gas-phase reaction Cu(hfac)2(NCMe) → Cu(hfac)2 + MeCN, NCMe: acetonitrile, hfac: hexafluoroacetylacetonato by ωB97M(2)//PBE0-D3(BJ) (remark: this method missed its lab check) => BDE_298 43.2 kJ/mol
Si0.5Ge0.5(100)-(2×1), with one F on each dimer atom, etch step (*Si)SiF3 → *SiF + SiF2(g) (SiF2 leaving; once the site has reacted with 2 F2), at the Si that starts bonded to F at 1.56, F at 1.58, F at 1.59 and Si at 2.34 Å, whose 1.59 Å bond breaks, whose 2.34 Å bond breaks, 1.22 nm² cell by r²SCAN+rVV10 (remark: its k-points omit Γ, so the gap may be too wide; one random arrangement of the alloy) => slab HOMO energy vs. vacuum before the reaction step -7.15 eV, lowest unoccupied level of the slab relative to the vacuum level before reaction -5.51 eV
surface reaction Al(CH3)ClI(a) → AlClI(a) + CH3(a) over Al-terminated TiAl(110) (γ phase) by rev-vdW-DF2 (remark: this method missed its lab check) => activation energy from the adsorbed reactant 0.32 eV, transition-state energy relative to the gas-phase reactant -1.50 eV
amorphous Si3N4 film surface with NH2 and NH site densities of 4.3 and 4.3 nm⁻², respectively, reaction N-H* + B2H6 → N-B2H5* + H2, 1.16 nm² surface unit cell, gas-phase pressure of 10 Pa by transition-state theory on rev-vdW-DF2//r²SCAN+rVV10 (remark: this method missed its lab check on sticking probabilities; a higher saddle may lie on the way; its edge-sharing tetrahedra may be unusually reactive; one patch of a glass that a learned potential made; other bonds change too; the saddle may be that of another motion; the slab has a lower form; with estimated vibrations) => decadic logarithm of the rate coefficient in s⁻¹ for reaction out of the adsorbed state at 250 °C -5.5
InGaZnO4 (amorphous, quench rate = 270 K/ps), In atom (bonded to 5 O; 2.57 Å from the defect) at an O vacancy holding two H (charge +2; as one H on metal and a hydroxyl; the missing O was bonded to 3 Zn; nearest metals Zn at 1.8 Å, Zn at 2.2 Å, Zn at 2.5 Å, Zn at 3.2 Å and In at 3.7 Å) by r2SCAN (remark: such values missed their lab check, which had only other elements; a learned potential made the glass) => C_Q (e²qQ/h) of ¹¹⁵In -193 MHz, asymmetry parameter of the nuclear quadrupole interaction 0.67
PF3 adsorbed on Rh(211) by detailed balance with unit sticking on RPBE//rev-vdW-DF2 (remark: the same calculation in rev-vdW-DF2 missed its lab check on binding energies) => log10 of the thermal desorption rate constant k_des in s⁻¹ at 200 °C 2.8, log10 of the thermal desorption rate constant k_des in s⁻¹ at 300 °C 5.2, log10 of the thermal desorption rate constant k_des in s⁻¹ at 400 °C 6.8
m-HfO2, B interstitial defect, spin state with total moment 1 μB for defect charge -2 and 0 μB for defect charge -3, metastable form of the defect at charge -3 by DD-r²SCAN + one-dimensional multiphonon theory with HSE06 coupling (remark: one charge is never the lowest (negative U); such values missed their lab check badly, and real capture can be far faster) => direct MPE electron capture cross section at 300 K (initial charge -2) 6.4e-19 cm²
the aqueous cleavage of the Si-C bond of SiF3-CH(SiH3)2 (a cluster model of SiC or SiCO) by HF, 3 further explicit waters, etchant at 1 mol/L, associative path by r²SCAN-D4/SMD//B3LYP-D4 (remark: this method missed its lab check) => relative Gibbs energy of the pre-reactive complex (25 °C, separated reactants as zero) 27.0 kJ/mol, free energy of TS1 (Si–F formation with H transfer) relative to the isolated reactants at 25 °C 28.3 kJ/mol, G(adduct intermediate) − G(separated reactants) at 25 °C 5.6 kJ/mol, Gibbs energy of the second transition state relative to the separated reactants (Si-O forms, Si-C breaks and 2 H transfers, 25 °C) 135.8 kJ/mol, G(product complex) − G(separated reactants) at 25 °C -70.1 kJ/mol
Ge(001) surface with a 2×1 surface unit cell and Cl termination, reaction H2(g) + Cl* → H* + HCl(g) (exchange with a surface group; the two bonds swap partners) at a surface Sn atom next to Ge, cell cross-section 2.56 nm² parallel to the surface by RPBE//r²SCAN+rVV10 (remark: not checked against measurements) => ΔE‡ (from the adsorbed state) 1.68 eV, transition-state energy relative to the separated reactants 1.72 eV, reverse activation energy from the adsorbed products 1.07 eV, maximum uphill energy along the full pathway through desorption, from any state to any later one 1.72 eV
α-cristobalite SiO2(101) with 4.9 single silanols per nm², F atom (in F4HW; bonded to W; accepting an H bond from O; one of 4 alike) of the adsorbed product of the step O-WF5* + Si2H6 → O-WHF4* + SiH2(SiH3)F (earlier: WF6 binds at O-H and loses F as HF), coverage 0.61 per nm² by HSE06 ΔSCF on r²SCAN+rVV10 geometries (remark: not checked against measurements; the product may have lower forms; less sure, as electrons probably drifted into a level that the hole pulls down) => F 1s core-level shift (CLS) from the line of F bound to W in gas-phase WF6 -2.44 eV
Al(111) surface [Fm-3m], no reconstruction by LDA on rescaled PBEsol geometries (remark: not checked against measurements) => work function Φ 4.2 eV [measured: work function 4.3 eV (single crystal, (111) face)]
amorphous In-Ga oxide (In:Ga = 1:2), O atom (bonded to 3 Ga; 2.71 Å from the defect) at an O vacancy holding one H (charge -1; as H on metal; the missing O was bonded to 4 Ga; nearest metals Ga at 1.7 Å, Ga at 2.0 Å, Ga at 2.2 Å, Ga at 2.2 Å and Ga at 3.3 Å) by r2SCAN (remark: such values missed their lab check; a learned potential made the glass; it may ionize in a larger cell; metals trap two of the electrons, and in HSE06 such forms are almost never as stable as charge +1) => ¹⁷O quadrupolar coupling constant C_Q 6.55 MHz, asymmetry parameter of the nuclear quadrupole interaction 0.51
CH3C(C)C(CH2)CH3/Ru(10-15) by rev-vdW-DF2 => shortest C–Ru bond length between adsorbate and surface 1.99 angstrom, max. C-C bond length (adsorbate) 1.52 angstrom, carbon–hydrogen bond length in the adsorbate 1.14 angstrom
Si(100)-(2×1)-H phase with all dimers doubly occupied as H–Si–Si–H, band of the antisymmetric C-H stretch of CH3 bonded to Si (6 modes per cell) at the reacting site after the step Si-H* + SiMe3Cl → Si-SiMe3* + HCl, cell covering 1.2 square nanometres by r²SCAN+rVV10 (remark: the product may have lower forms) => harmonic vibrational frequency of the band's lowest mode 3087 cm-1, ν̃_harm of the band's highest-wavenumber component 3115 cm-1, harmonic frequency ω seen with the IR field perpendicular to the surface plane 3091 cm-1, harmonic frequency ω as probed by a surface-parallel IR field 3104 cm-1
gas-phase dissociative ionization e⁻ + GeF4(py) → GeF3(py)⁺ + F + 2 e⁻, py: pyridine by PBE0-D3(BJ)//ωB97X-D3(BJ) (remark: not checked against measurements) => minimum energy thermochemically required for the reaction at 0 K 11.28 eV
surface-bound SiClF2 on silicon-terminated CoSi2(111) by rev-vdW-DF2 => net charge of the adsorbed species by Bader analysis -0.17 e, work function change upon adsorption at one adsorbate per 1.12 nm² 0.60 eV, highest-frequency harmonic mode of the adsorbate 835 cm-1
bare TiN(100), reaction Hf(NMe2)4 → C8H23HfN4* + H* (by C-H scission, on the surface's metal atoms; Hf(NMe2)4 = tetrakis(dimethylamido)hafnium) at a full inhibitor layer of bis(dimethylamino)dimethylsilane (bound by SiMe2(NMe2)2 → SiC4H12N* + C2H6N*; 1.1 per nm²), less one molecule per cell,, 1.78 nm² cell, gas at 10 Pa by transition-state theory on optB88-vdW//r²SCAN+rVV10 (remark: not checked against measurements; with estimated vibrations) => Arrhenius activation energy Ea with the adsorbed state as initial state, T = 250 °C 2.48 eV, decadic logarithm of the rate coefficient in s⁻¹ for reaction out of the adsorbed state at 250 °C -10.8, log10 of the reactive sticking coefficient at 250 °C -7.0
HfO4Zr [Pc], complex formed by a vacant Zr site and a vacant O site, alloy with ordered site occupancies, energetically preferred defect structure taken separately for each charge by HSE06 (remark: not checked against measurements) => ∂E^f/∂ε_biax, (001) plane, tensile ε > 0, q = -4, EF = VBM -109 meV/%, strain coefficient of the formation energy for uniaxial stress along [100], tension positive, charge state q = -4, EF = VBM 55 meV/%
O* on clean Ag(111), 0.87 adsorbates per nm² by rev-vdW-DF2 => shortest bond from adsorbate O to surface Ag 2.13 angstrom
amorphous HfF4 (a-HfF4), reaction Hf(hfac)3* + F* → Hf vacancy + HfF(hfac)3(g) at a top Hf atom (originally bonded to 6 F), simulation cell with a 1.39 nm² cross-section parallel to the surface by ωB97M-V//r²SCAN+rVV10 (remark: not checked against measurements; a state may be metastable; crowded by its periodic images; includes a rearrangement of the surface; one site of one small amorphous model) => energy cost of releasing the etch product from the surface into the gas phase 2.66 eV
vacuum-separated ZrO2 (101) slab containing 8 cation planes and constructed from the non-centrosymmetric orthorhombic structure (space group Pca2_1), polarization along c, NH3 adsorbed on both sides, 3 per side per 37 Å² surface cell by r²SCAN+rVV10 (remark: not checked against measurements; it may have no barrier to the lower form; only metastable) => mean bond length in cation plane 7 from the P+ surface 2.131 angstrom, mean bond length in cation plane 8 from the P+ surface 2.160 angstrom
AlP [F-43m], vacancy-type Frank partial dislocation, b = 1/3⟨111⟩, line direction ⟨110⟩, stacking fault on (111), lowest-energy core structure found, dislocation dipole array with core separation 19 Å by r2SCAN (remark: not checked against measurements) => minimum bond angle at the P core 80 degrees, maximum bond angle at the P core 164 degrees, minimum Voronoi atomic volume deviation from the bulk value in the P dislocation core -13.7 %, max[(V_Voronoi − V_bulk)/V_bulk] over atoms at the P core 11.3 %
Cl-Ge(100) surface (2×1, 1 Cl on each dimer atom), etch step (*Ge)2(*GeCl)GeCl + NH3(g) → (*Ge)2(*GeCl)Ge(NH2) + HCl(g) (NH3 replacing Cl), computational cell spanning 1.28 nm² in the surface plane by r²SCAN+rVV10 (remark: the saddle may be that of another motion) => ZPE correction to the activation energy from the adsorbed state -0.15 eV, ZPE correction to ETS (referenced to the separated reactants) -0.02 eV
vapor-phase HCHO addition to OsO4 producing OsO2(HCOO)(OH) by ωB97X-D3(BJ) => Hirshfeld partial charge on the Os atom of the first reactant 0.97 e, length of the hydrogen–carbon bond that reacts in the second reactant 1.12 angstrom, Mayer bond order of the reacting H-C bond in the second reactant 0.94
F out-diffusion at the Mo(110) surface, the most weakly bound atom of an adsorbed layer of 5.3 F atoms/nm² (3 per cell), with the others left on the surface, from its most stable site 2.15 to 4.3 Å deep to that on the surface by rev-vdW-DF2 + harmonic transition-state theory (remark: not checked against measurements; the saddle leads to a state with another adatom moved) => log10 of the rate coefficient in 1/s at 200 °C 5.4, log10 of the rate coefficient in 1/s at 300 °C 6.7, log10 of the rate coefficient in 1/s at 400 °C 7.7
clean Cu(111) surface, HfCl4 adsorbed on a full inhibitor layer of 2,2,6,6-tetramethyl-3,5-heptanedione (enol) (bound by Hthd → C11H19O2* + ½ H2; 1.3 per nm²), 1.48 nm² surface unit cell, gas-phase pressure of 10 Pa by transition-state theory on r²SCAN+rVV10 (remark: not checked against measurements; the inhibitors move aside, over an unknown barrier; with estimated vibrations) => lg θeq for molecular adsorption at 250 °C, with no reactions considered -8.2
gas-phase reaction [LiEt]2 → 2 LiEt by a collision-limit estimate on ωB97M(2)//PBE0-D3(BJ) (remark: not checked against measurements) => upper limit of log10 k∞ (k∞ in s⁻¹) at 200 °C -2.3, upper limit of log10 k∞ (k∞ in s⁻¹) at 300 °C 1.3, upper limit of log10 k∞ (k∞ in s⁻¹) at 400 °C 3.8
aqueous conversion of [WO2(C2H3O2)(OH)2(H2O)]⁻ (distorted octahedral, singlet, ligand bound by 1 carboxyl O) to [WO2(C2H3O2)(OH)2]⁻ (trigonal bipyramidal, singlet, ligand bound by 1 carboxyl O), balanced by liquid water; ligand, in any protonation state: acetate by LC-ωPBE-D3(BJ)/SMD//B3LYP-D4 with no outer waters (remark: not checked against measurements) => change in standard Gibbs free energy at 25 °C -2.5 kJ/mol
argutite (GeO2), C interstitial migration, path: the lowest for long-range travel, charge +2 by HSE06 (remark: not checked against measurements) => activation energy for migration 3.33 eV, activation volume for migration (positive when the barrier increases with pressure) 1.4 Å3, slope of migration energy vs. tensile biaxial strain in the (001) plane 8 meV/%, smallest signed change in migration barrier per unit tensile strain over all orientations, uniaxial stress along [100] -2 meV/%, largest (most positive) strain coefficient of the migration energy among orientations, under uniaxial tension along [100] 6 meV/%
Al7N8Sc [Cm], Ba incorporated on the Sc sublattice, atomically ordered alloy, growth limit most favourable to defect formation, barium and scandium chemical potentials of -0.48 and -3.33 eV, respectively, measured from the elements by r²SCAN with HSE06 band edges (remark: the host itself is unstable; the chemical potentials are unsure; not converged with the cell's size; not checked against measurements) => defect formation energy of the +2 charge state for EF at the valence band edge 2.67 eV, defect formation energy of the +1 charge state for EF at the valence band edge 3.55 eV, defect formation energy of the -1 charge state for EF at the valence band edge 7.05 eV, formation energy with the Fermi level at midgap 4.38 eV
heavily carbon-doped silicon (Fd-3m, 3.12% of sites substituted, 1.5×10²¹ cm⁻³), without spin-orbit coupling, periodic arrangement of neutral dopant atoms, undoped bulk r2SCAN cell dimensions by LAK on r²SCAN geometries (remark: the same calculation in HSE06 missed its lab check) => calculated shift in bandgap energy from the undoped to the doped crystal (host-like band edges) 0.010 eV
the gas-phase reaction Rh(C5Me5)(chd) → Rh(C5Me5) + chd, chd: 1,3-cyclohexadiene by a collision-limit estimate on r²SCAN-D4//PBE0-D3(BJ) (remark: not checked against measurements) => upper limit of log10 k∞ (k∞ in s⁻¹) at 200 °C -19.3, upper limit of log10 k∞ (k∞ in s⁻¹) at 300 °C -12.3, upper limit of log10 k∞ (k∞ in s⁻¹) at 400 °C -7.4